First-principles data

- AlN(0001), with OH on three in four of the top Al atoms and H2O on the rest, etch step *Al + *OH + HCl(g) + H2O(g) → *Al-Cl + H2O(g) + H2O(g) (HCl turning OH into H2O, with H2O as the proton's relay), 1.00 nm² cell: r2SCAN+rVV10 (remark: not checked against measurements; the polar slab has an unscreened field; the surface is metastable, as it has a lower form) co-adsorption energy of both molecules before reaction (negative if bound) -1.07 eV